Q: What does PW91 give for hexagonal Co6 Ge1 Si1 Ta1 (space group P-6, hexagonal)?
A: The average volume per atom is 12 Å^3/atom.